Calculated properties

At the rev-vdW-DF2 level, the reaction Mo(CH2CHCH2)Cp(CO)2* → MoCp(CO)2* + CH2CHCH2* on Mo(321) precovered with 10.8 NH per nm² (supercell area of 1.67 nm²) (remark: this method missed its lab check on clean surfaces' barriers; an adsorbed state may be short-lived; it may split as it lands; only an estimate, as no saddle converged) shows an activation barrier from the adsorbed reactant of 1.28 eV. At the optB88-vdW//rev-vdW-DF2 level, the reaction AlH2(iPr-amd)* → AlH2* + iPr-amd* on Al/Cu-terminated η2-CuAl(001) (axes b < c < a) (iPr-amd: N,N'-diisopropylacetamidinate) (remark: the same calculation in rev-vdW-DF2 missed its lab check; the barrier may be too low, as DFT didn't follow the whole path) shows an activation barrier from the adsorbed reactant of 0.75 eV and an energy of the transition state relative to the gas-phase reactant of -1.47 eV. According to optB88-vdW//rev-vdW-DF2, the surface reaction SiH4* → SiH3* + H* on silicon-terminated CoSi2(111) precovered with 1.3 iPr-amd/nm² (1.49 nm² cell, iPr-amd: N,N'-diisopropylacetamidinate) (remark: the same calculation in rev-vdW-DF2 missed its lab check on clean surfaces' barriers) has an activation barrier from the adsorbed reactant of 0.77 eV, a reverse activation barrier from the separately adsorbed products of 1.37 eV and an energy of the transition state relative to the gas-phase reactant of 0.43 eV. At the rev-vdW-DF2 level, the reaction CH3OH* → CH3O* + H* on Ru(0001) precovered with 1.3 dmpd per nm² (1.59 nm² cell, dmpd: 2,4-dimethylpentadienyl) (remark: this method missed its lab check on clean surfaces' barriers) shows an activation barrier from the adsorbed reactant of 0.53 eV and a reverse activation barrier from the separately adsorbed products of 1.15 eV. At the rev-vdW-DF2 level, Al(CH3)2Cl* → Al(CH3)Cl* + CH3* on the (111) face of Al3Sc, Al/Sc-terminated, with 4.3 N(CH3)2 nm⁻² preadsorbed (supercell area of 1.16 nm²) (remark: this method missed its lab check on clean surfaces' barriers; the surface itself rearranges; the layer rearranges into a higher form than its reference, and a lower one may exist; an adsorbed state may be short-lived; the saddle has no imaginary mode on a rigid slab) shows an activation barrier from the adsorbed reactant of 2.12 eV. According to rev-vdW-DF2, the reaction [CH3][N]1[Si]2[N]([CH3])[C]12[CH3]* → cyclo[C(CH3)N(CH3)SiN(CH3)]* on Ni/Si-terminated NiSi(010) (axes b < a < c) (remark: this method missed its lab check; further bonds break past the saddle) has an activation barrier from the adsorbed reactant of 0.31 eV. At the rev-vdW-DF2 level, AlH3–N(CH3)3 bond cleavage in adsorbed AlH3(N(CH3)3) on Rh(111) precovered by 11.9 Al/nm², giving AlH3* + N(CH3)3* (supercell area of 1.01 nm²) (remark: this method missed its lab check on clean surfaces' barriers; the barrier may be too high, as the path starts above the reactants' lowest state; the saddle has no imaginary mode on a rigid slab; the surface itself rearranges; the layer rearranges into a higher form than its reference, and a lower one may exist; the search may have missed a lower arrangement of the layer; the saddle is mainly another motion than the bond's breaking; further bonds break past the saddle) shows an activation barrier from the adsorbed reactant of 0.52 eV and an energy of the transition state relative to the gas-phase reactant of -1.20 eV. At the rev-vdW-DF2 level, the reaction NiCp(NO)* → Ni(NO)* + (Cp)* on Al/Ni-terminated NiAl(110) precovered with 6.4 CH3 per nm² (supercell area of 0.94 nm²) (remark: this method missed its lab check on clean surfaces' barriers; a lower path may have been missed; only an estimate, as no saddle converged) shows an activation barrier from the adsorbed reactant of 2.49 eV and an energy of the transition state relative to the gas-phase reactant of 0.85 eV. At the rev-vdW-DF2 level, the decomposition of chemisorbed or physisorbed SiH3N(CH3)2 to surface-bound SiH2N(CH3)2 and H on Si/Ti-terminated Ti5Si3(0001) (remark: this method missed its lab check; the program warned about an electronic state; it probably has a faster way to split) shows an activation barrier from the adsorbed reactant of 0.34 eV and an energy of the transition state relative to the gas-phase reactant of -2.71 eV. At the RPBE//rev-vdW-DF2 level, the reaction Ir(CH2CHCHCH)(Cp)* → Ir(Cp)* + CH2CHCHCH* on Ir(100) shows an activation barrier from the adsorbed reactant of 0.33 eV. At the optB88-vdW//rev-vdW-DF2 level, the reaction Mo((CH3)3CN)2(N(CH3)2)2* → Mo((CH3)3CN)(N(CH3)2)2* + (CH3)3CN* on Si-terminated tetragonal MoSi2(112) precovered with 2.4 N(CH3)2 per nm² (supercell area of 1.65 nm²) (remark: the same calculation in rev-vdW-DF2 missed its lab check on clean surfaces' barriers; the surface itself rearranges; the layer rearranges into a higher form than its reference, and a lower one may exist) shows an activation barrier from the adsorbed reactant of 1.97 eV and an energy of the transition state relative to the gas-phase reactant of -0.50 eV. At the r2SCAN+rVV10//rev-vdW-DF2 level, the reaction ZrCpCl3* → ZrCl3* + (Cp)* on Si-terminated ZrSi2(021) (axes c < a < b) (remark: the same calculation in rev-vdW-DF2 missed its lab check) shows an activation barrier from the adsorbed reactant of 1.65 eV and an energy of the transition state relative to the gas-phase reactant of 0.11 eV. According to RPBE//rev-vdW-DF2, *MoO2Br2 → *MoO2Br + *Br on Mo5Si3(110) (Si-terminated) (remark: the barrier may be too low, as DFT didn't follow the whole path; it probably has a faster way to split) has an activation barrier from the adsorbed reactant of 0.14 eV and an energy of the transition state relative to the gas-phase reactant of -0.82 eV. According to RPBE//rev-vdW-DF2, F loss from SiFI3* to give SiI3* and F* on the Si-terminated (210) facet of HfSi (axis convention b < c < a) (remark: an adsorbate has partly split; it probably has a faster way to split) has an activation barrier from the adsorbed reactant of 1.33 eV. At the r2SCAN+rVV10//rev-vdW-DF2 level, cyclo[CCCH2CHCHCHCHCH2]* dissociating to cyclo[CCCH2CHCHCHCHCH]* + H* on the θ-phase CuAl2(101) surface with Al/Cu termination (remark: the same calculation in rev-vdW-DF2 missed its lab check) shows an activation barrier from the adsorbed reactant of 1.12 eV. According to RPBE//rev-vdW-DF2, the elementary step SiH2I2* → SiH2I* + I* on the Si termination of NbSi2(10-12) at 6.5 nm⁻² Br precoverage (supercell area of 1.53 nm²) (remark: the surface itself rearranges; the layer rearranges into a higher form than its reference, and a lower one may exist; the barrier may be too low, as DFT didn't follow the whole path; the reactant is unbound in this method, so this means little) has an activation barrier from the adsorbed reactant of 2.53 eV. At the optB88-vdW//rev-vdW-DF2 level, CH3CH2C* dissociation to CH3CHC* and H* on C54-phase TiSi2(131) with mixed Si/Ti termination (indexed with a < b < c) (remark: the same calculation in rev-vdW-DF2 missed its lab check) shows an activation barrier from the adsorbed reactant of 0.69 eV. At the RPBE//rev-vdW-DF2 level, *AlH(CH3)2 → *Al(CH3)2 + *H on Ni2Al3(10-11) (Al-terminated) shows an activation barrier from the adsorbed reactant of 0.67 eV and an energy of the transition state relative to the gas-phase reactant of -0.66 eV. At the r2SCAN+rVV10//rev-vdW-DF2 level, *CH3C(CH)O → *CH3C(C)O + *H on RuAl(100) (Al-terminated) (remark: the same calculation in rev-vdW-DF2 missed its lab check) shows an activation barrier from the adsorbed reactant of 1.50 eV. At the rev-vdW-DF2 level, the reaction Pt(CH2CHCH2)2* → Pt(CH2CHCH2)* + CH2CHCH2* on Si-terminated PtSi(011) (axes b < a < c) precovered with 17.7 Pt per nm² (supercell area of 1.58 nm²) (remark: this method missed its lab check on clean surfaces' barriers; the surface itself rearranges) shows an activation barrier from the adsorbed reactant of 0.29 eV and an energy of the transition state relative to the gas-phase reactant of -3.06 eV. According to r2SCAN+rVV10//rev-vdW-DF2, the reaction SiH2Cl2* → SiHCl2* + H* on Si-terminated Mo3Si(110) precovered with 17.0 O per nm² (1.35 nm² cell) (remark: the same calculation in rev-vdW-DF2 missed its lab check on clean surfaces' barriers; the surface itself rearranges; the layer rearranges into a lower form than its reference; it may split as it lands; the layer has a lower arrangement that the search missed; the barrier may be too high, as the path starts above the reactants' lowest state; counts from the reactant's rearranged layer; the top may be too high, as its layer is in a higher form than the reactant's; the search may have missed a lower arrangement of the layer; may include a further rebuilding of the surface) has an activation barrier from the adsorbed reactant of 6.43 eV. At the RPBE//rev-vdW-DF2 level, the elementary step Ni(C2H4)Cl* + * → NiCl* + C2H4* on Ni(111) shows an activation barrier from the adsorbed reactant of 0.72 eV. At the RPBE//rev-vdW-DF2 level, CCHCHCHO(a) → CCHCHCO(a) + H(a) on the Pt(111) facet shows an activation barrier from the adsorbed reactant of 0.36 eV. According to RPBE//rev-vdW-DF2, the reaction Ti(N(CH3)2)2Cl2* → Ti(N(CH3)2)Cl2* + N(CH3)2* on Al-terminated γ-TiAl(110) precovered with 7.3 Cl per nm² (supercell area of 1.37 nm²) (remark: the surface itself rearranges; the layer rearranges into a lower form than its reference; the layer has a lower arrangement that the search missed; counts from the reactant's rearranged layer; the top may be too high, as its layer is in a higher form than the reactant's; the search may have missed a lower arrangement of the layer; may include a further rebuilding of the surface; the layer is metastable; the reactant is unbound in this method, so this means little) has an activation barrier from the adsorbed reactant of 2.83 eV. At the rev-vdW-DF2 level, the reaction Zr(MeCp)2* → Zr(MeCp)* + (MeCp)* on Al-terminated D023-ZrAl3(110) (remark: this method missed its lab check) shows an activation barrier from the adsorbed reactant of 0.76 eV. At the RPBE//rev-vdW-DF2 level, SiH2Cl2* → SiH2Cl* + Cl* on Co/Si-terminated CoSi(100) with 0.6 iPr-dad per nm² (1.56 nm² cell, iPr-dad: 1,4-diisopropyl-1,4-diazabutadiene) (remark: an adsorbed state may be short-lived; the barrier may be far too high, as the path may not begin at the reactant's lowest pose) shows an activation barrier from the adsorbed reactant of 0.68 eV.